bare TiN(111), ending in Ti, surface Ti atom (bonded to 3 N, and to O of the adsorbate; level with the adsorbate-free surface's top heavy atom; one of 6 alike) beside reacted RuO4 (split into Ru (on Ti) and 4 × O (on Ti)), 1.08 nm⁻² coverage
functional: PBEsol ΔSCF on r2SCAN+rVV10 geometries
remark: its lab check passed, but had no case like this; its calibration, in a metal, may not carry over; other products may be lower
core-level Ti 2p3/2 binding energy (from the Fermi level, calibrated to one measured line): 454.45 eV